{"formula": "Al2 Hf1 Pt4 Zr1", "sg": "No. 187", "xc": "r²SCAN", "calculated band gap [eV]": 0.0}
{"formula": "As1 Ba1 Bi1 Cd1 Sr1", "sg": "No. 36", "xc": "r²SCAN+rVV10", "distance to the next valence band [eV]": 0.15}
{"formula": "Ag2 Ru1 Sc2", "sg": "No. 139", "xc": "r²SCAN", "elastic constant (C11) [GPa]": 189, "elastic constant (C12) [GPa]": 81.4, "elastic constant (C13) [GPa]": 90.3, "elastic constant (C33) [GPa]": 133, "elastic constant (C44) [GPa]": 53.5, "elastic constant (C66) [GPa]": 54.9}
{"formula": "Mn1 Mo1 P1", "sg": "No. 62", "xc": "r²SCAN", "plasma frequency [eV]": 2.55, "rms Fermi velocity [×10⁵ m/s]": 2.72, "resistivity times mean free path [×10⁻¹⁶ Ω m²]": 22.4, "lowest plasma frequency [eV]": 1.97, "highest plasma frequency [eV]": 2.83, "resistivity times mean free path along best axis [×10⁻¹⁶ Ω m²]": 19.0}
{"formula": "Al1 Cu4 Lu1", "sg": "No. 65", "xc": "r²SCAN", "quadrupole coupling size (Al) [MHz]": 4.35, "highest NQR line (Al) [MHz]": 1.27}
{"formula": "O9 Ra3 Ta2 Ti1", "sg": "No. 2", "xc": "r²SCAN+U", "net magnetic moment [μB/atom]": 0.0}
{"formula": "Ge1 Ni2 Si1", "sg": "No. 26", "xc": "r²SCAN", "remark": "metallic, and in good metals electrons carry most of the heat", "electronic thermal conductivity by Wiedemann Franz at 300 K [W/(m K)]": 74, "bulk over shear modulus": 2.04, "longitudinal sound speed [km/s]": 6.15, "transverse sound speed [km/s]": 3.35, "mean sound speed [km/s]": 3.73, "Debye temperature [K]": 478, "minimum lattice thermal conductivity [W/(m K)]": 1.3}
{"formula": "Mn4 O12 P3", "sg": "No. 9", "xc": "r²SCAN+U", "other spins edge below the valence band top [eV]": 1.14, "other spins edge above the conduction band bottom [eV]": 2.61}
{"formula": "Bi2 Ca2 S1 Sr2", "sg": "No. 139", "xc": "r²SCAN+rVV10", "electron mass (in the ab plane) [m_e]": 0.22, "electron mass (along c) [m_e]": 1.0}
{"formula": "Ba3 N6 Pa2 Pu1", "sg": "No. 12", "xc": "HSE", "calculated band gap [eV]": 0.0}
{"formula": "Ca1 F6 Mn2", "sg": "No. 136", "xc": "r²SCAN+U", "bulk over shear modulus": 3.13, "longitudinal sound speed [km/s]": 5.95, "transverse sound speed [km/s]": 2.81, "mean sound speed [km/s]": 3.17, "Debye temperature [K]": 391, "minimum lattice thermal conductivity [W/(m K)]": 1.1}
{"formula": "Fe2 Ge1 P1", "sg": "No. 14", "xc": "r²SCAN+SOC", "magnetic anisotropy constant [MJ/m³]": 0.27, "magnetic anisotropy energy [meV per magnetic atom]": 0.042}